DFT results

TaMnSi (Pnma, #62) / r²SCAN / magnitude of the spin contribution to the manganese magnetic moment in the presence of SOC: 2.25 μ_B / total spin moment (SOC included): 2.08 μB per formula unit
K3AmSb2O6 (P-3m1) / r²SCAN / magnitude of the spin contribution to the americium magnetic moment in the presence of SOC: 5.20 μ_B / total spin moment (SOC included): 5.82 μB per formula unit
Li3US4 (P2/c, #13) / r²SCAN / magnitude of the spin contribution to the uranium magnetic moment in the presence of SOC: 1.07 μ_B
TlAgPu2Br8 (P2/m, #10) / r2SCAN+rVV10 / magnitude of the spin contribution to the plutonium magnetic moment in the presence of SOC: 4.62 μ_B
RhPdPt (P3m1, #156) / r²SCAN / magnitude of the spin contribution to the rhodium magnetic moment in the presence of SOC: 0.78 μ_B / magnitude of the spin contribution to the palladium magnetic moment in the presence of SOC: 0.35 μ_B / magnitude of the spin contribution to the platinum magnetic moment in the presence of SOC: 0.30 μ_B / total spin moment (SOC included): 1.38 μB per formula unit
Ni2Pd4Pt3 (C2/m) / r²SCAN / magnitude of the spin contribution to the nickel magnetic moment in the presence of SOC: 1.13 μ_B / magnitude of the spin contribution to the palladium magnetic moment in the presence of SOC: 0.22 μ_B / magnitude of the spin contribution to the platinum magnetic moment in the presence of SOC: 0.30 μ_B / total spin moment (SOC included): 3.80 μB per formula unit
Pu2Tc2Ge2C (C2/m, #12) / r²SCAN / magnitude of the spin contribution to the plutonium magnetic moment in the presence of SOC: 4.39 μ_B
PbCrSbO6 (P-31c, #163) / r2SCAN+U / magnitude of the spin contribution to the chromium magnetic moment in the presence of SOC: 2.38 μ_B
Li2PbPuBr8 (P-1) / r2SCAN+rVV10 / magnitude of the spin contribution to the plutonium magnetic moment in the presence of SOC: 3.82 μ_B / total spin moment (SOC included): 3.87 μB per formula unit
Rb3NpO4 (P2/c) / r²SCAN / magnitude of the spin contribution to the neptunium magnetic moment in the presence of SOC: 1.65 μ_B / total spin moment (SOC included): 1.87 μB per formula unit
Hf2MnFe (P4/mmm) / r²SCAN / magnitude of the spin contribution to the hafnium magnetic moment in the presence of SOC: 0.47 μ_B / magnitude of the spin contribution to the manganese magnetic moment in the presence of SOC: 3.17 μ_B / magnitude of the spin contribution to the iron magnetic moment in the presence of SOC: 2.10 μ_B / total spin moment (SOC included): 3.37 μB per formula unit
Rb2Cu4Cm4S9 (C2/m) / r²SCAN / magnitude of the Cm spin magnetic moment with spin-orbit coupling: 6.45 μ_B
Cs2NpBr8 (C2/m, #12) / r2SCAN+rVV10 / magnitude of the spin contribution to the neptunium magnetic moment in the presence of SOC: 2.83 μ_B / total spin moment (SOC included): 2.88 μB per formula unit
U3VSb5 (P6_3/mcm, #193) / r²SCAN / magnitude of the spin contribution to the uranium magnetic moment in the presence of SOC: 2.30 μ_B / magnitude of the spin contribution to the vanadium magnetic moment in the presence of SOC: 2.27 μ_B / total spin moment (SOC included): 9.53 μB per formula unit
Ca2CrPt7P3 (I-4m2, #119) / r²SCAN / magnitude of the spin contribution to the chromium magnetic moment in the presence of SOC: 3.49 μ_B
CoMoTeO6 (P2_12_12, #18) / r2SCAN+U+rVV10 / magnitude of the spin contribution to the cobalt magnetic moment in the presence of SOC: 2.61 μ_B